Calculated properties

V_O + Se near the interface of a-SiO2 on a-InGaZnO4 (model 2), 0.5 Å into the a-InGaZnO4 from interface 1; HISS (remark: one site in one model; includes a wider rearrangement of the stack; a lower structure may be missing; not checked against measurements); passivation reaction energy (negative if exothermic) exchanging atoms with trigonal Se (Fermi level at mid-gap of amorphous InGaZnO4): 0.36 eV; passivation reaction energy (negative if exothermic) from H2Se, releasing H2, Fermi level at mid-gap of amorphous InGaZnO4: 0.39 eV